α-cristobalite SiO2(101) with 4.9 single silanols per nm², reaction O-SiMe3* + MgCp2 → O-Mg(C5H5)* + Si(C5H5)Me3 (inhibitor's displacement; following O-H* + SiMe3(NMe2) → O-SiMe3* + HNMe2; the grafted Si is bonded to one O of the surface), 1.63 nm² cell
functional: RPBE//r2SCAN+rVV10
remark: not checked against measurements
adsorption energy before reaction (negative if bound): 0.59 eV
reaction energy from separated reactants to separated products: 0.47 eV
reaction energy for the lowest-energy site found, between separated reactants and separated products: 0.32 eV
reaction energy ΔE, separated reactants → adsorbed products (before desorption): 0.74 eV
E_des of the gaseous product: -0.27 eV

amorphous phase of InGaZnO4 (3 K/ps quench), In atom (bonded to 6 O; 3.93 Å from the defect) at an O vacancy holding one H (charge +1; as H on metal; the missing O was bonded to 1 Ga and 2 Zn; nearest metals Ga at 1.5 Å, Zn at 2.0 Å, Zn at 2.6 Å, Ga at 2.9 Å and Ga at 2.9 Å)
functional: DFT (r2SCAN)
remark: not checked against measurements; a learned potential made the glass; includes a lasting rearrangement of the glass; without the cell's charged background, about 0.2 eV higher per unit of positive charge; with the core hole its sign may differ
In 1s binding energy shift without final-state effects, relative to the In average in the defect-free film: -0.28 eV
In 1s binding energy shift in the initial-state approximation, relative to the same atom without the defect: -0.02 eV

bare Ru(0001), inhibitor layer of acetic acid (bound by AcOH → C2H3O2* + ½ H2), 1.57 nm² cell
functional: rev-vdW-DF2//r2SCAN+rVV10
remark: r2SCAN+rVV10 missed its lab check on layers' densities and losses
reaction energy per added molecule from 0 to 0.6 per nm²: -1.35 eV
reaction energy per added molecule from 0.6 to 1.3 per nm²: -1.42 eV
reaction energy per added molecule from 1.3 to 2.5 per nm²: -1.49 eV
reaction energy per added molecule from 2.5 to 3.2 per nm²: -1.43 eV
reaction energy per added molecule from 3.2 to 4.4 per nm²: -1.50 eV
reaction energy per added molecule from 4.4 to 5.1 per nm²: -1.50 eV

atomic S adsorbed on bare Si(100), with buckled dimers (p(2×2)), coverage 0.85 per nm²
functional: r2SCAN+rVV10
shortest S-Si bond length between adsorbate and surface: 2.15 Å